Simulation summary

W-doped SnO2 (P42/mnm, 2.08% of Sn sites substituted, 5.7×10²⁰ cm⁻³), periodic array of neutral dopants, at the undoped r2SCAN lattice, no spin-orbit coupling | r2SCAN (remark: not checked against measurements) | Fermi level above the conduction band edge 0.867 eV
polar orthorhombic (Pca21) HfO2 with Si on 6.25% of the cation sites and uncompensated vacancies on 1.56% of the O sites, stress-free, one quasi-random Hf30Si2O63 cell, single domain, axis 1 the long one and 3 along the polarization as counted from fluorite | HSE06 (remark: not checked against measurements) | elastic constant C11 288 GPa | elastic constant C22 393 GPa | elastic constant C33 378 GPa | elastic constant C23 133 GPa | elastic constant C13 73 GPa | elastic constant C12 120 GPa
gaseous GeEt, name: ethylgermanium | binary-encounter-Bethe (BEB) theory on Hartree-Fock orbitals with an ωB97M-V threshold (remark: not checked against measurements) | electron-impact ionization rate coefficient (Maxwellian electrons, kT = 2 eV) 1.1e-15 m³/s | electron-impact ionization rate coefficient (Maxwellian electrons, kT = 3 eV) 5.3e-15 m³/s | electron-impact ionization rate coefficient (Maxwellian electrons, kT = 5 eV) 2.3e-14 m³/s | electron-impact ionization rate coefficient (Maxwellian electrons, kT = 10 eV) 9e-14 m³/s
Si(100)-(2×1), with one H on each dimer atom, then modified (added HF: 1.7 per nm²), recoil ejection of SiF2 from the surface, kick along the outward normal to the group SiF2 as a whole, which has 2 Si-Si bonds to the surface and whose Si lies 1.38 Å below the highest atom, 1.18 nm² cell at 0 K, one trajectory after a recoil of 5.86 eV | r2SCAN molecular dynamics | largest displacement in the slab (as the SiF2 comes clear) 0.86 Å
tBuNHNH2 adsorbed on α-cristobalite SiO2(101) with 4.9 single silanols per nm², coverage 0.61 per nm², intact | HSE06-D3//r2SCAN+rVV10 (remark: the same calculation in r2SCAN+rVV10 missed its lab check) | adsorption energy (negative if bound) -1.03 eV
CH2C(CH2)NCCHN dissociation into CH2C(CH2)NC and HCN on the Ni-terminated (100) surface of δ-Ni2Si (lattice axes b < a < c) | optB88-vdW//rev-vdW-DF2 (remark: not checked against measurements) | reaction energy (each species adsorbed separately) 0.29 eV
gas-phase reaction IrCp(cod) → Ir(cod) + Cp, cod: 1,5-cyclooctadiene | CCSD(T)//PBE0-D3(BJ) (remark: not checked against measurements) | bond dissociation enthalpy at 298 K 484.0 kJ/mol
defect complex V_O + 2 F near the heterointerface of an amorphous HfO2 film on amorphous In2O3, 2.0 Å into the amorphous HfO2 from interface 1 | r2SCAN (remark: one site in one model; a lower structure may be missing; not checked against measurements) | passivation reaction energy (negative if exothermic) exchanging atoms with F2 molecules (Fermi level at mid-gap of amorphous In2O3) -5.91 eV | passivation reaction energy (negative if exothermic) from 2 HF, releasing H2 (Fermi level at mid-gap of amorphous In2O3) -0.27 eV